Simulation summary

r²SCAN with spin–orbit coupling predicts that conduction-band electrons in Ta2MgO6 (P321, #150) has a Seebeck coefficient α for a doping density of 1e+18/cm³ at 600 K of -732 μV/K, a Seebeck coefficient α for a doping density of 1e+19/cm³ at 600 K of -534 μV/K, a Seebeck coefficient α for a doping density of 1e+20/cm³ at 600 K of -336 μV/K and a Seebeck coefficient α for a doping density of 1e+21/cm³ at 600 K of -147 μV/K. r²SCAN predicts that MgAgSrF6 (P42nm, #102) (remark: has imaginary modes; without LO-TO splitting) has a highest phonon wavenumber at q = 0 (without LO–TO splitting) of 511 cm-1. r²SCAN with spin–orbit coupling gives free holes in CrCa3N4 (Pnma, #62) a Seebeck coefficient α for a doping density of 1e+18/cm³ at 300 K of 596 μV/K, a Seebeck coefficient α for a doping density of 1e+19/cm³ at 300 K of 399 μV/K, a Seebeck coefficient α for a doping density of 1e+20/cm³ at 300 K of 208 μV/K and a Seebeck coefficient α for a doping density of 1e+21/cm³ at 300 K of 64 μV/K. r²SCAN predicts that RhSbS3 (Pnma, #62) has a root-mean-square displacement of Rh along one axis at 0 K of 0.033 Å, a root-mean-square displacement of Sb along one axis at 0 K of 0.041 Å and a root-mean-square displacement of S along one axis at 0 K of 0.048 Å.